Calculated properties

Task: estimate the PET-OMAD-S (machine-learned potential) result for ZrIrSi (space group No. 189).
Answer: formation enthalpy -1.13 eV per atom

Q: What does vdW-DF-C09 give for PdAu2Al4 (space group R-3m)?
A: The formation enthalpy is -0.41 eV per atom.

Q: What does PBEsol give for CaGa2Sb (space group P4/mmm)?
A: The formation enthalpy is -0.42 eV per atom.

Task: estimate the r2SCAN result for ScPdNiGa (space group No. 186).
Answer: formation enthalpy -0.71 eV per atom

Q: What does rev-vdW-DF2 give for SnPt₂S₂Se₄ (space group No. 8)?
A: The formation enthalpy is -0.42 eV per atom.

Task: estimate the r2SCAN result for K₂VI₅Br (space group No. 107).
Answer: formation enthalpy -1.24 eV per atom

Task: estimate the SevenNet-l3i5 (machine-learned potential) result for La4NiAg2Ga (space group R-3m).
Answer: formation enthalpy -0.33 eV per atom

Q: What does r2SCAN+rVV10 give for LaPt (space group P63/mmc)?
A: The formation enthalpy is -1.18 eV per atom.
Experiment gives LaPt (Cmcm) a formation enthalpy of -1.03 eV/atom (298 K, high temperature calorimetry).

Task: estimate the r2SCAN result for Mg₂Zr₂PdAuIn₂ (space group No. 115).
Answer: formation enthalpy -0.44 eV per atom

Task: estimate the SCAN result for WPt2Se4STe (space group Cm) (remark: doubtful: it includes the strain energy of another functional's geometry).
Answer: formation enthalpy -0.28 eV per atom

Q: What does PET-OMat-S (machine-learned potential) give for Lu3Fe2Co6Ni (space group R-3m)?
A: The formation enthalpy is -0.26 eV per atom.

Task: estimate the PBEsol result for Ru₃Ni₂Co₂ (space group No. 166).
Answer: formation enthalpy 0.15 eV per atom